First-principles data

At the DFT-HSE06 level, the (100) facet of HgLi$_{2}$HF$_{6}$ in C2/m (slab thickness = 8.4 Å) shows a work function of 8.16 eV.
According to DFT-PBEsol, dihafnium sulfide in P6$_{3}$/mmc has a density of states within about 0.4 eV of the Fermi level of 0.470 states/eV per atom.
According to rVV10, a sheet of Lu$_{2}$CAt$_{2}$ in P$\bar{3}$m1 (1L) has a formation energy of -0.83 eV per atom.
At the DFT-r2SCAN level, the (10$\bar{1}$0) facet of Ba-Rh-In compound BaRh$_{2}$In in P6$_{3}$/mmc (slab thickness = 4.0 Å) shows a surface energy of 1.20 J/m².